First-principles data

When the (11-20) face of Mg<sub>2</sub>HgZnTe<sub>4</sub> (#156) (t<sub>film</sub> = 9.0 Å) is calculated with SG4 (remark: doubtful: it includes the strain energy of another functional's geometry), the surface energy is 0.21 J/m².
When Pt<sub>5</sub>Ag<sub>3</sub> (#38) is calculated with PBEsol, the formation energy is -0.01 eV per atom.